First-principles data

MnPS$_3$ (manganese phosphorus trisulfide) (C2/m)
functional: r²SCAN+rVV10
density: 2.96 g/cm³
energy above competing phases: -89 meV/atom
cohesive energy: 3.92 eV/atom